substrate-free HfO2 film with a thickness of 8 cation layers, cut parallel to the (101) plane of the polar Pca21 crystal, polarization along c, HF adsorbed on both sides, 1 per side per 36 Å² surface cell; r2SCAN+rVV10 (remark: not checked against measurements); interlayer relaxation between cation layers 1 and 2 relative to the bulk (numbered from the positive polar surface) -17.0 %; interlayer relaxation between cation layers 2 and 3 relative to the bulk (numbered from the positive polar surface) 6.4 %; interlayer relaxation between cation layers 3 and 4 relative to the bulk (numbered from the positive polar surface) -0.7 %; interlayer relaxation between cation layers 4 and 5 relative to the bulk (numbered from the positive polar surface) 2.5 %; interlayer relaxation between cation layers 5 and 6 relative to the bulk (numbered from the positive polar surface) 1.6 %; interlayer relaxation between cation layers 6 and 7 relative to the bulk (numbered from the positive polar surface) 5.2 %